compound & symmetry & system & theory & result \\
\hline
orthorhombic LaRbF$_{4}$ & Pnma & calculated at 300 K & r²SCAN & lattice thermal conductivity (k$_{L}$) 2.1 W/mK; isotope-pure lattice thermal conductivity (LTC) 2.1 W/mK; lattice thermal conductivity at a grain size of 100 nm 1.7 W/mK; thermal diffusivity due to phonons 0.93 mm²/s; C$_{V}$ per unit volume 2.25 MJ/(m³ K); heat-capacity-weighted anharmonic linewidth-to-frequency ratio in percent 3.9 \\
alphaII-VO$_{5}$P & - & calculated at 600 K & r²SCAN+rVV10 & κ$_{lat}$ (a axis) 6.5 W/mK; b-axis lattice thermal conductivity 6.5 W/mK; κ$_{L}$ along c 2.0 W/mK \\
monoclinic Gd$_{2}$GeO$_{5}$ & C2/c & calculated at 300 K & r²SCAN & κ$_{lat}$ (a axis) 2.6 W/mK; b-axis lattice thermal conductivity 2.6 W/mK; κ$_{L}$ along c 2.7 W/mK \\
columbite-type Ta$_{2}$MnO$_{6}$ & - & calculated at 600 K & r²SCAN+U & κ$_{lat}$ (a axis) 2.4 W/mK; b-axis lattice thermal conductivity 2.6 W/mK; κ$_{L}$ along c 4.0 W/mK \\
CsV3O6(SeO3)2 & P63 & at 600 K & r²SCAN & lattice thermal conductivity (k$_{L}$) 1.3 W/mK; isotope-pure lattice thermal conductivity (LTC) 1.3 W/mK; lattice thermal conductivity at a grain size of 100 nm 1.2 W/mK; thermal diffusivity due to phonons 0.48 mm²/s; C$_{V}$ per unit volume 2.63 MJ/(m³ K); heat-capacity-weighted anharmonic linewidth-to-frequency ratio in percent 4.2 \\
monoclinic SrSnP$_{2}$O$_{8}$ & C2/c & calculated at 600 K & r²SCAN & κ$_{lat}$ (a axis) 1.3 W/mK; b-axis lattice thermal conductivity 2.2 W/mK; κ$_{L}$ along c 1.6 W/mK \\
monoclinic Bi$_{2}$Ba$_{2}$O$_{2}$Se$_{3}$ & C2/m & calculated at 600 K & r²SCAN+rVV10 & κ$_{lat}$ (a axis) 0.60 W/mK; b-axis lattice thermal conductivity 1.3 W/mK; κ$_{L}$ along c 0.57 W/mK \\
orthorhombic NdPS & Pnma & calculated at 600 K & r²SCAN & lattice thermal conductivity (k$_{L}$) 2.9 W/mK; isotope-pure lattice thermal conductivity (LTC) 2.9 W/mK; lattice thermal conductivity at a grain size of 100 nm 2.3 W/mK; thermal diffusivity due to phonons 1.6 mm²/s; C$_{V}$ per unit volume 1.83 MJ/(m³ K); heat-capacity-weighted anharmonic linewidth-to-frequency ratio in percent 2.3 \\
CrUSe3 & Pnma & at 300 K & r²SCAN & κ$_{lat}$ (a axis) 1.4 W/mK; b-axis lattice thermal conductivity 1.2 W/mK; κ$_{L}$ along c 1.0 W/mK \\
triclinic MnSr$_{2}$N$_{3}$ & P-1 & calculated at 600 K & r²SCAN & κ$_{lat}$ (a axis) 1.4 W/mK; b-axis lattice thermal conductivity 2.0 W/mK; κ$_{L}$ along c 2.1 W/mK \\
rhombohedral ZrMgN$_{2}$ & R-3m & calculated at 300 K & r²SCAN & lattice thermal conductivity (k$_{L}$) 16 W/mK; isotope-pure lattice thermal conductivity (LTC) 16 W/mK; lattice thermal conductivity at a grain size of 100 nm 10 W/mK; thermal diffusivity due to phonons 5.7 mm²/s; C$_{V}$ per unit volume 2.76 MJ/(m³ K); heat-capacity-weighted anharmonic linewidth-to-frequency ratio in percent 2.0 \\
trigonal ordered HfSe$_{0.5}$S$_{1.5}$ & P-3m1 & calculated at 600 K & r²SCAN+rVV10 & lattice thermal conductivity (k$_{L}$) 4.2 W/mK; isotope-pure lattice thermal conductivity (LTC) 4.2 W/mK; lattice thermal conductivity at a grain size of 100 nm 2.7 W/mK; thermal diffusivity due to phonons 2.4 mm²/s; C$_{V}$ per unit volume 1.75 MJ/(m³ K); heat-capacity-weighted anharmonic linewidth-to-frequency ratio in percent 6.2 \\